Relaxed structures from a DFT study of these cases:
- an O vacancy with added NH near the interface of orthorhombic HfO2(100) on amorphous SiO2
- an O vacancy near the interface of orthorhombic HfO2(100) on amorphous SiO2

They can include metastable forms and reference structures, such as a clean host or a free molecule. Learned potentials proposed many of the starting structures, and made any amorphous part.

A periodic cell (HHf50NO173Si37, charge +4), relaxed in r2SCAN:
262
Lattice="11.2608 0 0 0.0512 11.2991 0 0 0 25.829" pbc="T T T"
O 11.138 10.265 0.006
O 6.677 1.114 0.122
O 2.84 6.041 0.16
O 4.907 7.677 0.214
O 9.241 1.931 0.299
O 0.287 6.774 0.331
O 7.205 8.863 0.273
O 4.819 4.146 0.424
O 2.42 10.934 0.374
Hf 1.058 4.953 0.842
Hf 2.404 1.853 0.898
Hf 9.055 4.135 0.905
Hf 3.517 9.3 1.024
Hf 11.226 8.609 1.143
Hf 4.597 5.895 1.238
Hf 6.778 10.718 1.209
Hf 5.873 2.805 1.324
Hf 10.417 0.631 1.388
Hf 8.177 7.409 1.384
O 8.734 10.711 1.745
O 4.213 1.611 1.782
O 10.848 3.725 1.817
O 6.525 6.203 1.869
O 1.823 8.447 1.887
O 0.93 1.121 2.436
O 2.015 3.429 2.413
O 7.664 3.354 2.404
O 5.331 10.093 2.412
O 9.881 7.933 2.539
O 8.843 5.615 2.574
O 6.47 1.048 2.703
O 3.253 5.611 2.668
O 4.131 7.94 2.665
O 10.993 10.213 2.658
O 0.72 6.136 2.968
O 7.469 8.614 3.034
O 3.01 10.708 3.042
O 9.761 1.638 3.106
O 5.29 3.978 3.055
Hf 0.257 2.867 3.549
Hf 4.592 0.54 3.562
Hf 7.01 5.12 3.597
Hf 2.38 7.319 3.561
Hf 9.214 9.693 3.656
Hf 5.61 8.588 3.945
Hf 1.253 10.865 3.94
Hf 7.916 1.841 3.959
Hf 3.406 4.077 3.961
Hf 10.252 6.311 3.967
O 3.462 1.973 4.468
O 10.29 4.244 4.51
O 5.79 6.517 4.5
O 1.256 8.775 4.531
O 8.043 11.081 4.524
O 0.505 1.316 5.016
O 7.269 3.585 5.045
O 9.518 8.109 5.041
O 5.024 10.351 5.044
O 2.724 5.835 5.106
O 1.653 3.569 5.209
O 8.41 5.842 5.214
O 10.644 10.372 5.233
O 6.121 1.334 5.284
O 3.937 8.076 5.327
O 4.633 4.272 5.723
O 0.137 6.538 5.747
O 6.901 8.83 5.727
O 9.111 2.047 5.755
O 2.427 11.058 5.755
Hf 2.294 1.816 6.215
Hf 9.072 4.097 6.215
Hf 4.556 6.316 6.222
Hf 0.041 8.634 6.206
Hf 6.808 10.892 6.216
Hf 10.326 0.662 6.537
Hf 8.075 7.431 6.539
Hf 5.852 2.906 6.591
Hf 1.344 5.143 6.583
Hf 3.631 9.673 6.609
O 8.626 10.829 7.146
O 4.099 1.801 7.206
O 10.876 3.993 7.167
O 6.374 6.269 7.155
O 1.863 8.572 7.195
O 0.816 1.179 7.599
O 9.822 7.978 7.641
O 7.613 3.475 7.702
O 3.115 5.686 7.681
O 5.4 10.248 7.7
O 8.755 5.702 7.845
O 10.997 10.191 7.801
O 6.492 1.214 7.914
O 1.963 3.417 7.913
O 4.213 8.021 8.015
O 9.735 1.763 8.419
O 5.258 4.016 8.408
O 0.73 6.293 8.369
O 7.474 8.56 8.406
O 3.061 10.84 8.387
Hf 6.951 5.226 8.848
Hf 2.4 7.436 8.816
Hf 9.14 9.766 8.794
Hf 4.723 0.693 8.88
Hf 0.151 2.931 8.877
Hf 1.195 10.897 9.072
Hf 3.426 4.056 9.224
Hf 10.135 6.451 9.15
Hf 7.896 1.946 9.265
Hf 5.682 8.746 9.303
O 10.348 4.438 9.847
O 5.756 6.651 9.774
O 3.533 2.008 9.94
O 1.325 8.818 9.867
O 8.081 11.203 9.871
O 0.595 1.315 10.137
O 2.764 5.855 10.244
O 9.577 8.189 10.242
O 10.604 10.446 10.301
O 7.313 3.738 10.385
O 8.365 6.009 10.437
O 5.038 10.509 10.352
O 6.174 1.51 10.595
O 1.644 3.599 10.617
O 3.938 8.223 10.848
O 4.659 4.295 11.014
O 2.197 10.968 11.013
O 9.185 2.238 11.081
O 0.177 6.687 11.133
O 6.919 8.962 11.092
Hf 4.532 6.301 11.329
Hf 11.187 8.761 11.33
Hf 2.212 1.664 11.438
Hf 9.055 4.283 11.445
Hf 6.834 11.011 11.631
Hf 10.117 0.562 11.678
Hf 1.369 5.281 11.787
Hf 8.049 7.527 11.928
Hf 6.001 3.043 12.046
Hf 3.601 9.903 11.964
O 10.9 4.071 12.52
O 6.187 6.318 12.451
O 8.568 11.142 12.522
O 0.429 1.572 12.679
O 3.513 0.796 12.841
O 9.724 8.257 12.813
O 2.963 6.2 12.864
O 11.021 10.289 12.87
O 8.814 5.755 12.978
O 6.142 1.258 13.087
O 5.26 10.314 13.129
O 7.675 3.648 13.18
O 1.943 3.559 13.306
O 4.546 3.317 13.434
Si 0.372 2.972 13.464
O 2.509 9.268 13.499
H 10.603 6.395 13.735
Si 4.86 0.516 13.77
N 0.295 5.967 13.798
O 7.305 8.047 13.777
Si 6.257 6.893 14.028
Si 10.244 9.316 13.958
Si 8.106 4.897 14.207
Si 3.285 3.577 14.373
Si 3.359 6.458 14.479
O 4.762 7.256 14.451
O 0.248 8.517 14.579
O 6.787 5.601 14.839
O 11.041 2.822 14.895
O 0.587 5.634 14.907
Si 1.805 8.826 14.91
O 3.39 4.995 15.111
O 9.202 9.66 15.112
O 2.386 7.381 15.317
O 4.702 0.708 15.362
O 2.839 2.427 15.404
O 9.154 4.844 15.415
O 0.307 0.414 15.895
Si 10.974 1.87 16.218
O 1.879 9.752 16.219
O 9.567 7.335 16.322
Si 4.052 1.869 16.355
O 5.011 3.18 16.469
O 9.418 1.688 16.564
Si 9.272 8.922 16.601
Si 9.521 5.768 16.747
Si 0.665 10.532 16.985
O 10.607 9.603 17.244
O 7.43 3.171 17.253
O 10.873 5.124 17.339
O 0.519 2.656 17.363
O 7.882 9.13 17.423
Si 5.964 3.642 17.715
O 3.591 1.433 17.829
Si 8.599 2.251 17.847
O 8.473 5.596 17.918
O 5.981 5.211 18.139
Si 11.056 3.8 18.268
O 1.107 11.197 18.38
O 7.952 1.022 18.653
O 9.638 3.141 18.727
Si 7.126 8.921 18.894
O 5.501 2.755 18.973
Si 7.279 5.832 18.953
O 5.504 9.048 19.132
Si 4.2 1.861 19.308
O 7.361 7.389 19.303
O 0.725 4.171 19.497
O 10.084 0.021 19.72
O 1.255 6.83 19.663
Si 0.409 10.9 19.83
Si 8.5 0.131 19.891
O 7.846 9.978 19.879
O 0.527 9.316 20
O 4.661 0.524 20.051
O 7.475 5.043 20.341
O 3.078 8.69 20.302
O 3.268 2.678 20.364
Si 1.186 5.394 20.419
Si 1.545 8.191 20.507
Si 4.684 8.76 20.534
O 1.033 0.411 21.042
O 2.671 5.137 20.969
O 5.117 4.319 21.154
O 8.195 0.911 21.25
O 5.174 7.409 21.293
Si 3.6 3.911 21.405
Si 4.709 0.167 21.637
Si 6.615 4.607 21.641
O 5.054 9.892 21.637
O 0.178 5.505 21.683
O 1.101 7.93 22.054
O 7.288 3.263 22.21
O 3.305 0.458 22.338
Si 7.322 1.665 22.348
O 5.833 1.043 22.395
Si 1.722 0.656 22.472
O 6.499 5.761 22.783
Si 0.438 6.643 22.802
Si 5.457 7.005 22.837
O 3.432 3.668 23.008
O 1.42 2.134 23.076
O 4.077 6.69 23.626
O 10.334 6.824 23.647
O 1.249 10.899 23.609
O 6.159 8.207 23.709
O 8.097 1.4 23.755
O 1.573 6.218 23.866
Si 2.531 2.84 24.058
Si 2.804 6.961 24.613
O 3.317 1.74 24.934
O 2.62 8.489 25.137
Si 7.885 1.944 25.222
Si 10.106 6.465 25.216
Si 5.849 8.692 25.193
Si 1.133 11.093 25.186
O 1.867 3.579 25.419
O 10.598 4.795 25.445
O 7.391 3.445 25.594
O 5.176 10.119 25.594
O 0.576 1.26 25.731
O 8.57 5.917 25.796
O 9.609 8.013 25.823

A periodic cell (HHf50NO173Si37, charge +5, net moment 1 μB), relaxed in r2SCAN:
262
Lattice="11.2608 0 0 0.0512 11.2991 0 0 0 25.829" pbc="T T T"
O 2.791 6.027 0.049
O 11.123 10.256 0.005
O 6.681 1.12 0.124
O 4.686 7.807 0.236
O 9.238 1.938 0.303
O 0.279 6.76 0.288
O 7.108 8.842 0.291
O 4.812 4.197 0.425
O 2.41 10.871 0.352
Hf 1.015 4.932 0.849
Hf 2.401 1.853 0.917
Hf 9.032 4.138 0.906
Hf 11.238 8.591 1.129
Hf 4.558 5.966 1.191
Hf 6.801 10.744 1.221
Hf 5.856 2.83 1.312
Hf 3.613 9.518 1.325
Hf 10.421 0.63 1.386
Hf 8.161 7.423 1.371
O 8.746 10.704 1.727
O 4.217 1.606 1.796
O 10.828 3.727 1.827
O 6.474 6.244 1.848
O 1.903 8.433 1.755
O 0.941 1.117 2.443
O 1.999 3.435 2.418
O 7.651 3.364 2.397
O 9.88 7.94 2.522
O 5.353 10.121 2.46
O 3.229 5.623 2.599
O 8.807 5.636 2.569
O 6.484 1.063 2.702
O 11.012 10.207 2.651
O 4.131 7.975 2.771
O 0.7 6.165 2.924
O 7.478 8.627 3.04
O 3.035 10.716 3.03
O 9.767 1.635 3.104
O 5.285 3.969 3.061
Hf 4.649 0.598 3.625
Hf 0.253 2.876 3.563
Hf 6.992 5.13 3.591
Hf 2.351 7.308 3.553
Hf 9.224 9.699 3.658
Hf 3.406 4.097 3.943
Hf 7.932 1.86 3.964
Hf 10.231 6.326 3.963
Hf 5.647 8.585 4.014
Hf 1.242 10.89 3.96
O 3.458 1.997 4.461
O 10.291 4.261 4.501
O 5.809 6.525 4.514
O 1.275 8.791 4.494
O 8.051 11.095 4.52
O 0.506 1.332 5.02
O 7.272 3.605 5.04
O 9.529 8.123 5.034
O 2.739 5.853 5.066
O 5.033 10.37 5.059
O 1.658 3.585 5.205
O 8.422 5.856 5.216
O 10.672 10.385 5.226
O 6.114 1.351 5.266
O 3.987 8.084 5.399
O 4.628 4.279 5.713
O 0.162 6.559 5.712
O 6.927 8.853 5.745
O 2.443 11.074 5.74
O 9.115 2.061 5.751
Hf 2.302 1.836 6.229
Hf 9.073 4.112 6.224
Hf 4.567 6.313 6.248
Hf 0.054 8.645 6.207
Hf 6.82 10.914 6.234
Hf 10.329 0.675 6.551
Hf 5.852 2.928 6.598
Hf 1.345 5.156 6.577
Hf 8.089 7.44 6.558
Hf 3.641 9.689 6.635
O 8.64 10.838 7.144
O 4.112 1.81 7.2
O 10.885 4.01 7.158
O 6.385 6.289 7.162
O 1.868 8.588 7.188
O 0.824 1.189 7.593
O 9.842 7.986 7.631
O 7.618 3.489 7.699
O 3.11 5.702 7.663
O 5.417 10.257 7.708
O 8.762 5.714 7.849
O 11.004 10.204 7.8
O 6.504 1.226 7.9
O 1.971 3.428 7.908
O 4.206 8.044 8.059
O 9.744 1.779 8.408
O 5.259 4.04 8.394
O 0.73 6.303 8.352
O 7.49 8.563 8.412
O 3.069 10.864 8.388
Hf 2.397 7.444 8.825
Hf 9.149 9.774 8.804
Hf 4.74 0.702 8.891
Hf 0.162 2.943 8.881
Hf 6.961 5.238 8.862
Hf 1.204 10.906 9.078
Hf 3.433 4.064 9.234
Hf 10.146 6.458 9.16
Hf 7.908 1.955 9.268
Hf 5.695 8.753 9.323
O 10.359 4.447 9.845
O 5.766 6.659 9.782
O 3.544 2.02 9.936
O 1.331 8.831 9.864
O 8.087 11.211 9.864
O 0.609 1.326 10.128
O 2.772 5.866 10.238
O 9.59 8.198 10.24
O 10.613 10.456 10.304
O 7.321 3.744 10.379
O 8.376 6.015 10.441
O 5.046 10.518 10.355
O 6.181 1.518 10.587
O 1.656 3.606 10.615
O 3.954 8.231 10.877
O 4.668 4.304 11.006
O 2.205 10.974 11.016
O 9.196 2.243 11.069
O 0.19 6.695 11.123
O 6.934 8.971 11.099
Hf 4.537 6.31 11.342
Hf 11.195 8.769 11.336
Hf 2.225 1.667 11.442
Hf 9.062 4.287 11.449
Hf 6.84 11.019 11.638
Hf 10.126 0.568 11.684
Hf 1.372 5.284 11.791
Hf 8.056 7.53 11.942
Hf 6.003 3.05 12.047
Hf 3.607 9.911 11.985
O 10.907 4.071 12.516
O 6.199 6.319 12.452
O 8.574 11.154 12.521
O 0.446 1.574 12.666
O 3.523 0.797 12.844
O 9.734 8.262 12.815
O 2.965 6.193 12.866
O 11.028 10.293 12.874
O 8.821 5.755 12.982
O 6.147 1.266 13.085
O 5.275 10.321 13.135
O 7.678 3.65 13.171
O 1.943 3.563 13.314
O 4.543 3.319 13.424
Si 0.375 2.969 13.462
O 2.52 9.273 13.514
H 10.611 6.414 13.746
Si 4.87 0.521 13.779
N 0.298 5.975 13.797
O 7.312 8.046 13.784
Si 6.263 6.893 14.033
Si 10.256 9.319 13.966
Si 8.107 4.893 14.207
Si 3.289 3.575 14.377
O 4.764 7.258 14.441
Si 3.366 6.453 14.483
O 0.26 8.516 14.578
O 6.788 5.597 14.839
O 11.016 2.778 14.874
O 0.595 5.634 14.902
Si 1.815 8.82 14.923
O 3.404 4.991 15.115
O 9.214 9.66 15.119
O 2.39 7.371 15.32
O 4.71 0.71 15.369
O 2.846 2.424 15.405
O 9.151 4.824 15.415
O 0.293 0.369 15.909
Si 10.959 1.829 16.202
O 1.888 9.731 16.24
O 9.559 7.32 16.3
Si 4.057 1.87 16.362
O 5.023 3.176 16.472
O 9.406 1.666 16.561
Si 9.273 8.905 16.6
Si 9.523 5.756 16.74
Si 0.664 10.495 17.006
O 0.526 2.623 17.324
O 7.439 3.172 17.269
O 10.882 5.109 17.311
O 10.61 9.56 17.264
O 7.883 9.121 17.417
Si 5.971 3.647 17.718
O 3.592 1.446 17.84
Si 8.608 2.244 17.851
O 8.494 5.596 17.929
O 5.99 5.22 18.123
Si 11.079 3.777 18.224
O 1.11 11.132 18.413
O 7.962 1.02 18.663
O 9.668 3.128 18.716
Si 7.285 5.834 18.945
Si 7.127 8.92 18.887
O 5.498 2.78 18.988
O 5.503 9.059 19.12
Si 4.203 1.876 19.316
O 7.354 7.39 19.302
O 0.801 4.15 19.413
O 1.306 6.832 19.639
O 10.134 11.292 19.744
Si 8.499 0.122 19.899
O 7.84 9.974 19.88
Si 0.405 10.87 19.866
O 4.662 0.536 20.058
O 0.523 9.294 20.125
O 7.468 5.037 20.33
O 3.088 8.704 20.334
O 3.279 2.686 20.388
Si 1.173 5.38 20.357
Si 1.573 8.161 20.54
Si 4.699 8.78 20.526
O 2.599 5.112 21.045
O 1.033 0.422 21.051
O 5.091 4.384 21.18
O 8.187 0.911 21.254
O 5.193 7.425 21.279
Si 3.589 3.916 21.432
O 0.036 5.501 21.518
Si 4.714 0.175 21.64
Si 6.611 4.622 21.635
O 5.078 9.903 21.635
O 1.178 7.794 22.095
O 7.264 3.271 22.21
Si 7.316 1.673 22.345
O 3.309 0.441 22.353
O 5.828 1.052 22.411
Si 1.727 0.647 22.477
Si 0.375 6.51 22.726
O 6.54 5.792 22.776
Si 5.459 6.996 22.81
O 3.458 3.637 23.038
O 1.425 2.117 23.105
O 4.055 6.564 23.523
O 10.325 6.776 23.625
O 1.255 10.877 23.612
O 1.5 5.86 23.712
O 8.101 1.416 23.752
O 6.02 8.213 23.759
Si 2.541 2.818 24.078
Si 2.71 6.678 24.388
O 2.298 8.248 24.804
O 3.326 1.723 24.966
Si 7.886 1.952 25.218
Si 10.087 6.457 25.201
Si 5.725 8.74 25.233
Si 1.12 11.08 25.185
O 10.572 4.779 25.449
O 1.872 3.556 25.451
O 7.378 3.45 25.592
O 0.583 1.247 25.741
O 5.126 10.194 25.673
O 8.554 5.921 25.792
O 9.6 8.015 25.808

A periodic cell (HHf50NO173Si37, charge +3, net moment 1 μB), relaxed in r2SCAN:
262
Lattice="11.2608 0 0 0.0512 11.2991 0 0 0 25.829" pbc="T T T"
O 11.138 10.261 0.008
O 6.677 1.11 0.126
O 2.843 6.04 0.159
O 4.907 7.676 0.228
O 9.241 1.933 0.309
O 0.294 6.78 0.324
O 7.204 8.868 0.278
O 4.82 4.149 0.42
O 2.419 10.935 0.38
Hf 2.395 1.855 0.91
Hf 9.05 4.138 0.918
Hf 1.058 4.96 0.864
Hf 3.515 9.303 1.046
Hf 11.22 8.608 1.151
Hf 6.773 10.718 1.225
Hf 5.864 2.805 1.331
Hf 4.592 5.89 1.253
Hf 10.412 0.63 1.401
Hf 8.17 7.408 1.387
O 8.729 10.713 1.748
O 4.205 1.612 1.787
O 10.843 3.723 1.823
O 6.523 6.203 1.87
O 1.817 8.445 1.885
O 0.924 1.119 2.442
O 2.004 3.423 2.413
O 7.654 3.35 2.409
O 5.316 10.086 2.414
O 9.87 7.933 2.54
O 8.834 5.612 2.571
O 6.457 1.045 2.708
O 3.225 5.604 2.66
O 4.118 7.933 2.677
O 10.985 10.211 2.663
O 5.277 3.991 3.045
O 0.705 6.136 2.956
O 7.457 8.618 3.031
O 3 10.704 3.041
O 9.751 1.636 3.111
Hf 4.582 0.536 3.577
Hf 0.245 2.865 3.563
Hf 7.003 5.12 3.607
Hf 2.367 7.316 3.572
Hf 9.205 9.692 3.671
Hf 7.905 1.837 3.975
Hf 3.395 4.076 3.967
Hf 10.239 6.31 3.974
Hf 5.602 8.584 3.961
Hf 1.245 10.863 3.954
O 3.453 1.973 4.466
O 10.275 4.244 4.507
O 5.776 6.514 4.497
O 1.245 8.775 4.529
O 8.028 11.077 4.525
O 0.493 1.313 5.022
O 7.252 3.584 5.047
O 9.502 8.108 5.043
O 5.01 10.347 5.047
O 2.713 5.83 5.099
O 1.642 3.563 5.198
O 8.398 5.841 5.208
O 10.636 10.37 5.238
O 6.111 1.331 5.287
O 3.928 8.071 5.339
O 4.619 4.269 5.72
O 0.133 6.541 5.724
O 6.887 8.827 5.725
O 9.099 2.044 5.756
O 2.419 11.057 5.755
Hf 2.282 1.817 6.229
Hf 9.055 4.096 6.229
Hf 4.537 6.311 6.24
Hf 11.29 8.633 6.217
Hf 6.789 10.89 6.233
Hf 10.316 0.662 6.557
Hf 5.828 2.902 6.609
Hf 1.329 5.14 6.582
Hf 8.057 7.427 6.551
Hf 3.612 9.667 6.631
O 8.614 10.824 7.143
O 4.089 1.784 7.2
O 10.869 3.981 7.15
O 6.354 6.269 7.152
O 1.847 8.573 7.196
O 0.811 1.176 7.606
O 9.809 7.972 7.641
O 7.595 3.463 7.7
O 3.097 5.683 7.677
O 5.382 10.24 7.704
O 8.726 5.693 7.828
O 10.988 10.19 7.803
O 6.475 1.202 7.916
O 1.96 3.414 7.899
O 4.182 8.017 8.034
O 0.708 6.289 8.312
O 9.726 1.75 8.418
O 5.23 4.014 8.41
O 7.455 8.559 8.4
O 3.047 10.841 8.394
Hf 2.365 7.416 8.835
Hf 9.128 9.757 8.797
Hf 4.706 0.694 8.901
Hf 0.156 2.937 8.89
Hf 6.933 5.22 8.858
Hf 1.187 10.894 9.099
Hf 10.124 6.437 9.155
Hf 7.889 1.94 9.266
Hf 3.385 4.065 9.261
Hf 5.661 8.736 9.321
O 10.27 4.403 9.79
O 5.747 6.647 9.77
O 3.5 2.011 9.942
O 1.33 8.832 9.876
O 8.073 11.19 9.87
O 0.57 1.317 10.144
O 9.528 8.186 10.246
O 2.747 5.862 10.255
O 10.598 10.416 10.292
O 7.293 3.731 10.377
O 8.342 6.003 10.438
O 5.029 10.505 10.355
O 6.154 1.498 10.584
O 1.598 3.632 10.597
O 0.152 6.665 10.924
O 3.943 8.232 10.863
O 4.649 4.277 11.025
O 2.189 10.985 11.03
O 9.129 2.207 11.077
O 6.902 8.943 11.103
Hf 4.506 6.294 11.327
Hf 11.154 8.708 11.319
Hf 9.047 4.267 11.438
Hf 2.181 1.7 11.463
Hf 6.828 10.991 11.628
Hf 10.1 0.542 11.66
Hf 1.279 5.343 11.921
Hf 6.006 3.028 12.04
Hf 8.031 7.51 11.964
Hf 3.577 9.908 11.988
O 10.889 3.995 12.438
O 6.145 6.31 12.475
O 8.564 11.091 12.52
O 0.37 1.532 12.677
O 3.529 0.784 12.839
O 3.008 6.239 12.844
O 9.71 8.261 12.842
O 11.024 10.272 12.834
O 8.794 5.741 12.96
O 6.164 1.234 13.075
O 5.263 10.297 13.133
O 2.019 3.312 13.199
O 7.685 3.625 13.181
Si 0.37 2.96 13.438
O 4.597 3.282 13.461
O 2.511 9.276 13.545
N 0.256 6.332 13.572
Si 4.877 0.505 13.764
O 7.271 8.012 13.812
Si 10.225 9.365 13.956
O 0.921 5.337 14.098
Si 6.218 6.857 14.06
Si 8.111 4.886 14.194
H 10.75 6.636 14.168
Si 3.285 3.506 14.335
Si 3.305 6.422 14.484
O 4.736 7.188 14.551
O 0.213 8.684 14.708
O 6.787 5.561 14.845
O 11.059 2.8 14.878
Si 1.801 8.828 14.953
O 3.329 4.932 15.063
O 9.158 9.697 15.104
O 2.319 7.347 15.312
O 4.749 0.7 15.363
O 2.868 2.389 15.418
O 9.166 4.859 15.403
O 0.359 0.4 15.891
Si 11.023 1.858 16.198
O 9.565 7.356 16.303
O 1.928 9.723 16.294
Si 4.094 1.858 16.354
O 5.047 3.176 16.475
O 9.47 1.666 16.572
Si 9.27 8.951 16.58
Si 9.539 5.786 16.722
Si 0.685 10.521 16.993
O 7.475 3.177 17.241
O 10.927 5.15 17.247
O 0.57 2.668 17.332
O 10.593 9.631 17.252
O 7.881 9.14 17.417
Si 6.008 3.643 17.705
O 3.645 1.426 17.838
Si 8.653 2.264 17.835
O 8.545 5.612 17.944
O 6.037 5.215 18.124
Si 11.109 3.837 18.2
O 1.102 11.214 18.388
O 7.994 1.056 18.664
O 9.695 3.181 18.685
Si 7.322 5.84 18.95
Si 7.137 8.931 18.888
O 5.545 2.773 18.978
O 5.516 9.059 19.144
Si 4.245 1.874 19.31
O 7.374 7.4 19.299
O 0.761 4.224 19.441
O 1.297 6.86 19.666
O 10.094 0.035 19.765
Si 0.42 10.917 19.84
Si 8.509 0.147 19.899
O 7.856 9.995 19.869
O 0.541 9.333 20.012
O 4.705 0.544 20.07
O 7.497 5.058 20.345
O 3.096 8.727 20.335
O 3.301 2.688 20.361
Si 1.212 5.417 20.402
Si 1.564 8.216 20.523
Si 4.705 8.781 20.55
O 1.054 0.426 21.049
O 2.687 5.14 20.97
O 5.134 4.333 21.163
O 8.178 0.914 21.26
O 5.185 7.424 21.304
Si 3.617 3.917 21.411
Si 6.633 4.623 21.643
Si 4.728 0.185 21.654
O 0.194 5.52 21.66
O 5.089 9.912 21.651
O 1.104 7.942 22.062
O 7.306 3.279 22.214
O 3.316 0.459 22.343
O 5.833 1.072 22.428
Si 7.327 1.681 22.363
Si 1.734 0.665 22.483
O 6.517 5.776 22.785
Si 0.446 6.643 22.799
Si 5.465 7.013 22.847
O 3.442 3.669 23.012
O 1.43 2.143 23.083
O 4.085 6.687 23.63
O 10.341 6.811 23.645
O 1.255 10.907 23.615
O 6.159 8.215 23.722
O 8.108 1.413 23.764
O 1.585 6.219 23.856
Si 2.538 2.849 24.071
Si 2.81 6.963 24.618
O 3.319 1.744 24.943
O 2.63 8.492 25.136
Si 7.886 1.945 25.236
Si 10.11 6.462 25.22
Si 5.844 8.694 25.208
Si 1.132 11.093 25.194
O 1.868 3.585 25.428
O 10.6 4.797 25.458
O 7.388 3.445 25.601
O 5.171 10.122 25.604
O 0.572 1.26 25.736
O 8.57 5.916 25.794
O 9.608 8.01 25.821
